First-principles data

When V3Cr8O18 [P1] is calculated with HSE, the total magnetic moment per atom is 0.00 μB per atom.

We ran r²SCAN on Sc2Zr2C3 [C2/m] (remark: the magnetic order is undecided) and found that its total magnetic moment per atom is 0.05 μB per atom.

We ran r2SCAN+rVV10 on PrIF2 [R-3m] (remark: 4f moments left out) and found that its total magnetic moment per atom is 0.00 μB per atom.

When PtPrSi [I41md] is calculated with r²SCAN (remark: 4f moments left out), the total magnetic moment per atom is 0.00 μB per atom.

We ran r²SCAN on Ti2MoC2O2 [P63/mmc] and found that its total magnetic moment per atom is 0.00 μB per atom.

When Rh2AgSe4 [C2/m] is calculated with r2SCAN+rVV10, the total magnetic moment per atom is 0.00 μB per atom.

We ran r²SCAN on KZr2O2N [P63/mmc] and found that its total magnetic moment per atom is 0.00 μB per atom.

When SnHgAg2Te4 [I-4] is calculated with r2SCAN+rVV10, the total magnetic moment per atom is 0.00 μB per atom.

We ran r2SCAN+U+rVV10 on Cu2B2O5 [C2/m] and found that its total magnetic moment per atom is 0.00 μB per atom.

When SnPtI6 [R-3] is calculated with r2SCAN+rVV10, the total magnetic moment per atom is 0.00 μB per atom.

We ran HSE on GeSi3O7 [P32] and found that its total magnetic moment per atom is 0.00 μB per atom.

When Y8As9S7 [Pm] is calculated with r²SCAN, the total magnetic moment per atom is 0.00 μB per atom.

We ran r²SCAN on Ta3Ti2Ca4TlO16 [P21/c] and found that its total magnetic moment per atom is 0.00 μB per atom.

We ran r²SCAN on NiCu2 [Immm] and found that its total magnetic moment per atom is 0.00 μB per atom.

We ran r²SCAN on Nd3Ge2Si4N11 [P4bm] (remark: 4f moments left out) and found that its total magnetic moment per atom is 0.00 μB per atom.

We ran r²SCAN on PbNi11Zr36N12 [Pmm2] and found that its total magnetic moment per atom is 0.00 μB per atom.